Computed values

WV3C4 [Pm-3m, cubic], B replacing C (B_C) (next to 6 V), 12.5% B doping | PBEsol | density of states within about 0.4 eV of the Fermi energy: 0.494 states/eV per atom
β-vanadium pentoxide, 2D sheet, 1 monolayer | PBE+D3(BJ) | cleavage energy E_cl: 0.35 J/m^2
InAlPSb [Cm, monoclinic] | PBE | In–neighbour distance averaged over the 4 closest atoms: 2.684 Å | Al–neighbour distance averaged over the 4 closest atoms: 2.584 Å
bismuth phosphate [Cmcm, orthorhombic], (001) slab, 7.2 Å thin film | SevenNet-0 (machine-learned potential) | surface energy γ: 0.29 J/m^2
ordered Na0.5Li1.5S [Fd-3m, cubic], neutral O interstitial (O_i), 24 atoms/cell | revTPSS | net μ_spin per cell: 2 Bohr magnetons | largest local magnetic moment (spin contribution): 0.350 Bohr magnetons
lithium chromium titanate [Imma, orthorhombic] | PBEsol | largest local magnetic moment (spin contribution): 2.195 Bohr magnetons
ZnHgSeTe [P3m1, trigonal], (11-20) slab, 8.6 Å thin film | HSE03 | electron affinity (EA): 4.16 eV
B1 silver chloride, (001) slab, 13.6 Å thin film | HSE06@PBE | ionization potential (IP): 6.59 eV; vs expt.: AgCl (Fm-3m): ionisation energy 6 eV (photoemission threshold)